Calculated properties

rock-salt PbSe (space group Fm-3m), +1% biaxial strain in the (110) plane by r2SCAN+rVV10 => density 8.108 g/cm³, mean distance to the nearest neighbour 3.074 Å, shortest distance from Pb to its first shell of neighbours 3.074 Å, longest distance from Pb to its first shell of neighbours 3.101 Å, strain normal to the (110) plane -0.736 %; vs experimental value: unstrained PbSe (Fm-3m): density = 8.1 g/cm³ (300 K)
orthorhombic LaPtSi (space group Fdd2, No. 43) by r2SCAN+rVV10 => theoretical band gap 0.00 eV; vs experimental value: LaPtSi (tI12, I41md): band gap = 0 eV (a metal, no gap)
HfSiSe (space group P4/nmm) by PET-OMAD-S (machine-learned potential) => shear modulus (Hill average) 74.97 GPa, Young's modulus (Hill average) 184.8 GPa, elastic constant C11 212.3 GPa, elastic constant C12 84.11 GPa, elastic constant C13 77.94 GPa, elastic constant C33 148.2 GPa
orthorhombic Ag₂GeSTe₂ (space group Cmc2₁, No. 36), under an applied pressure of 1 GPa by r2SCAN (remark: without LO-TO splitting) => highest zone-center phonon 322 cm⁻¹